Calculated properties

Ti₃N₂ [R-3c] | r2SCAN | density of states within about 0.2 eV of the Fermi energy: 0.404 states/eV per atom
2H-gallium arsenide, shear strain of +2.25% between the [0001] and [11-20] directions | HSE06 | calculated electronic band gap: 1.25 eV; vs observed: unstrained GaAs (zincblende, F-43m): band gap = 1.43 eV
Ru₃Rh₂Pt [P3m1] | mBEEF | volume per atom: 13.6 Å^3/atom
C49-titanium disilicide, biaxial ε_∥ = +1%, (100) plane | AM05 | density of states within about 0.2 eV of the Fermi energy: 0.264 states/eV per atom | strain energy: 2.275 meV/atom | average in-plane normal stress (+ tensile, − compressive): 2.637 GPa
In2AsN [P4/mmm], at 2 GPa | TASK | density of states within about 0.2 eV of the Fermi energy: 0.376 states/eV per atom | mean carrier speed at the Fermi energy: 5.031 10⁵ m/s
Zn2TiO4 [Fd-3m], on the lattice of Zn2HfO4 | RS-DDH | calculated electronic band gap: 5.27 eV; vs observed: unstrained Zn2TiO4 (cubic inverse spinel, Fd-3m): optical gap = 3.44 eV (direct Tauc plot, phase assigned within multiphase powder, diffuse reflectance Tauc plot)
Al₆P₅As [C222], +2.4% strain applied along the [010] axis | r2SCAN | lattice parameter a: 5.464 Å | unit cell dimension b: 16.91 Å | c-axis length: 5.464 Å | density: 2.577 g/cm^3 | mean nearest-neighbour (NN) spacing: 2.385 Å | minimum first-shell distance around Al: 2.379 Å
Al₆As₅Sb [P-4m2], pressurized to 3 GPa | r2SCAN | relative volume change: -3.756 %
Fr2CuCl5 [P4/mmm] | HSE06 | calculated electronic band gap: 0.00 eV
Ba₄P₂O [Cmce], biaxial ε_∥ = +0.5%, (001) plane | PBEsol | lowest optical-branch frequency at the BZ center (negative for an imaginary mode): -46.40 cm-1
As3GaN4 [P3m1] | HSE06 (remark: doubtful: it includes the strain energy of another functional's geometry) | ΔH_f: 0.82 eV atom⁻¹
Hg3Zn3Se2S2Te2 [Cm] | Stillinger-Weber (force field) | isotropic aggregate V_S: 1.918 km s⁻¹ | elastic-constant Debye temperature T_D: 215.6 K
Cd₃MgS₂Se₂ [P3m1] | PET-OMat-S (machine-learned potential) (remark: without LO-TO splitting) | highest-frequency Γ mode without LO–TO splitting: 295 cm-1
CuHg₂GaSe₃S [P1] | PBEsol | volume per atom: 24.0 Å^3/atom
Sr₂AgAs [Fm-3m] | HSE06 | calculated E_g (direct): 0.518 eV
Ru₂CuAl [P4mm], in the unit cell of Ag₂CuAl | HISS | calculated electronic band gap: 0.00 eV